PET-OMAD-S (machine-learned potential) predicts that half-Heusler TaPtGa has a formation energy of -0.57 eV/atom.
DFT (PBEsol) gives NaK2AgO2 (space group I4/mmm) a formation energy of -0.93 eV/atom.
r2SCAN+D3(BJ) gives Y2TiNbGe2 (space group P-4m2) a formation energy of -0.80 eV/atom.
DFT (LDA) gives LiAgIn2Se2S2 (space group C2) (remark: doubtful: it includes the strain energy of another functional's geometry) a formation energy of -0.66 eV/atom.
DFT (PBEsol) predicts that InGa3S4Te2 (space group #1) has a formation energy of -0.50 eV/atom.
DFT (r2SCAN) gives InGaSSe2 (space group #160) (remark: doubtful: it includes the strain energy of another functional's geometry) a formation energy of -0.74 eV/atom.
rev-vdW-DF2 gives Sc2AgGa (space group P4/mmm) a formation energy of -0.48 eV/atom.
r2SCAN+D3(BJ) predicts that H3OBr (space group #160) has a formation energy of -0.88 eV/atom.
DFT (r2SCAN) gives Cu2Ge2STe3 (space group R3m) a formation energy of 0.02 eV/atom.
WC gives MgZnGeO4 (space group #74) a formation energy of -2.04 eV/atom.
vdW-DF2 predicts that Sc2S3 (space group #11) has a formation energy of -2.12 eV/atom. In experiments on Sc2S3 (Fddd), the formation enthalpy is -1171.5 kJ/mol (298 K).
DFT (PBEsol) gives ZrRh2Ni (space group #123) a formation energy of -0.62 eV/atom.
DFT (r2SCAN) gives WCo2B4 (space group #71) a formation energy of -0.29 eV/atom.
MS-PBEl gives Hf3PtS7Te (space group #160) a formation energy of -1.07 eV/atom.
DFT (PBEsol) predicts that MoRu4Co (space group #146) has a formation energy of 0.02 eV/atom.
DFT (PBEsol) predicts that NbVPt2 (space group #123) has a formation energy of -0.62 eV/atom.